Computed values

1. PdSiS3 (space group Cmmm): HSE06 with spin-orbit coupling excess of the least direct gap over the band gap by HSE06 with spin-orbit coupling 0.23 eV, narrowing of HSE06's band gap by spin-orbit coupling 0.00 eV
2. Zn4HfN4 (space group Cmcm): DFT-r2SCAN density 7.45 g/cm³, energy above competing phases 70 meV/atom, cohesive energy 3.96 eV/atom
3. ZnGaTe2I (space group C2221): DFT-HSE06 calculated least direct gap 1.89 eV, calculated band gap with spin-orbit coupling 1.61 eV
4. NdW2O7 (space group I4/mmm): DFT-r2SCAN density 8.38 g/cm³, energy above competing phases 113 meV/atom, states at Fermi level 0.10 per eV per atom